Computed values

According to PET-MAD, La6As5Se (C2/m) (temperature: 1800) has a maximum minus minimum axial CTE (300–1800 K, uMLIP MD) of 0.3 10⁻⁶/K.